First-principles data

## Ca3Ge2(11-20) slab [No. 148]
r²SCAN results
surface formation energy: 0.76 J/m^2

## Bi2InAu2(21-30) slab [No. 194]
r2SCAN+rVV10 results
surface formation energy: 0.62 J/m^2

## Ta3HfCu3O12(11-23) slab [No. 161]
r²SCAN results
surface formation energy: 1.02 J/m^2

## Zn2InSbN4 [Pmn21], (010) surface
r2SCAN+rVV10 results
surface formation energy: 1.17 J/m^2

## NiO2(100) slab [No. 227], no spin
r2SCAN+U results
surface formation energy: 1.59 J/m^2

## Mg6RhSn10SbO30 [Cm], (001) surface
r²SCAN results
remark: may be polar
surface formation energy: 1.20 J/m^2

## AgKF2(11-22) slab [No. 194]
r²SCAN results
surface formation energy: 0.29 J/m^2

## VZr6Br11(1-12) slab [No. 2]
r2SCAN+rVV10 results
surface formation energy: 0.20 J/m^2

## Zr30Ag5In12Ga [I422], (110) surface
r²SCAN results
surface formation energy: 1.52 J/m^2

## GaS2 [P-4m2], (001) surface
optB86b-vdW results
surface formation energy: 0.16 J/m^2

## Ta2Hf2Cu3O12(110) slab [No. 201]
r2SCAN+U results
remark: may be polar
surface formation energy: 1.57 J/m^2

## Na4CaSc(PO4)3 [R3c], (0001) surface
r²SCAN results
surface formation energy: 0.62 J/m^2